In the lab, unstrained MnSi (B20, P213) shows an ordered moment of 0.4 μB (for Mn, approximate, low-temperature helical phase). At the r2SCAN meta-GGA level, B20 MnSi (-1.6% uniaxial strain parallel to [111]) shows a density of states within about 0.2 eV of the Fermi level of 0.407 states/eV per atom, a spin polarisation near the Fermi level of -80.85 % and a largest spin moment on one atom of 1.130 μB.
According to LDA+SOC, a nanosheet of NbS2 has a density of states within about 0.2 eV of the Fermi level of 0.842 states/eV per atom.